First-principles data

Compound  Case  Theory  Remark  WF [eV]
SbNbSe4  sheet  PBE+rVV10L  -  5.25
Hf1 Se2 Te2 Ti1  2D sheet, uniaxial strain of +2.4% in the sheet plane, transverse to the shortest primitive vector  DFT (PBE)  -  4.96
Pb1 Se3 Ti1  2D sheet  DFT (PBE)  doubtful  5.67
Nb1 S1 Se1  2D sheet  DFT (PBE)  doubtful  5.71
Ge1 Sc2 Se2 Te2  2D sheet, ε_biax = +1% in plane  DFT (PBEsol)  doubtful  5.16
Al1 I2 Pd5  2D sheet, uniaxial strain of -0.75% in the sheet plane, transverse to the shortest primitive vector  DFT (PBE)  -  4.30
MoSSe  sheet  rSCAN  doubtful  4.57
S2 Se4 V3  2D sheet, in the Sn₃S₂Se₄ lattice  DFT (PBEsol)  doubtful  5.42
Ga2 Ge1 Te4  2D sheet  DFT (PBE)  doubtful  5.03
WSeTe  sheet  DFT (PBE)  -  4.55
S2 Ta1  2D sheet, ε_biax = +2% in plane  r2SCAN meta-GGA  -  6.11
Hf1 Se1 Te1  2D sheet, in the VSeTe lattice  DFT-LDA  doubtful  5.04
TiTaS2Te2  sheet  DFT-LDA  -  4.90
Hf1 Se2 Te2 V1  2D sheet  DFT (PBEsol)  doubtful  5.08
Se2 Te2 Ti1 Zr1  2D sheet, ε_biax = +0.75% in plane  r2SCAN meta-GGA  doubtful  5.02
Ga2 Se1 Te2  2D sheet  DFT (PBE)  doubtful  5.33
Bi1 Fe1 Sb1 Te4  2D sheet  DFT (PBE)  -  4.30
In1 Nb1 S3  2D sheet  DFT (PBE)  doubtful  4.25
Nb2 S3 Se1  2D sheet  WC  doubtful  6.12
Cu1 O2 Sn1  2D sheet, uniaxial Δa/a0 = +2% at fixed transverse dimensions, with a the shortest lattice vector  DFT (PBEsol)  -  5.25
Pt2 Se5 Te3 Zr2  2D sheet  DFT (PBEsol)  doubtful  4.71
HfSnZr2Te8  sheet  HSE03  doubtful: this k-mesh is coarse for a metal  5.08
NbMo2S3Se3  sheet, +1% biaxial strain in its plane  DFT (PBE)  doubtful  5.47
NbSe2  sheet, +1.5% biaxial strain in its plane  DFT (PBE)  -  5.59
Re1 S1 Se1  2D sheet  DFT (PBEsol)  doubtful  4.27
Ce1 Te3  2D sheet  r2SCAN+rVV10  -  4.92
Mo1 Se4 Zr1  2D sheet  DFT (PBEsol)  -  5.65
Hf1 Mo1 Te8 Zr2  2D sheet  HSE03  doubtful: this k-mesh is coarse for a metal  4.88
C  sheet, +0.8% biaxial strain in its plane  WC  doubtful  4.36
Mo1 Se1 Te1  2D sheet, ε_biax = +4.5% in plane  DFT (PBEsol)  -  4.90
Nb1 S4 W1  2D sheet, ε_biax = +4% in plane  DFT (PBE)  -  6.01
Hf2S2SeTe  sheet, -2.4% biaxial strain in its plane  DFT (PBEsol)  doubtful  5.00